Simulation summary

Hf2ZrTiN4 (space group R-3m), (11-20) surface, 6.3 Å film
functional: r2SCAN
average distance from each atom to its closest neighbor: 2.081 Å
z_max − z_min of the slab's atomic positions: 4.924 Å
minimum distance between any two atoms: 1.982 Å

Ca3Pt4Ga2 (space group C2/m), (010) surface, 4.2 Å film
functional: r2SCAN
average distance from each atom to its closest neighbor: 2.604 Å
z_max − z_min of the slab's atomic positions: 2.675 Å
minimum distance between any two atoms: 2.423 Å

monoclinic W₂CoNi (space group No. 12), (010) facet, t_film = 5.5 Å
functional: PBEsol
average distance from each atom to its closest neighbor: 2.411 Å
z_max − z_min of the slab's atomic positions: 3.893 Å
minimum distance between any two atoms: 2.367 Å

orthorhombic TiPdSi (space group No. 62), (010) facet, t_film = 3.7 Å
functional: r2SCAN
average distance from each atom to its closest neighbor: 2.480 Å
z_max − z_min of the slab's atomic positions: 2.592 Å
minimum distance between any two atoms: 2.442 Å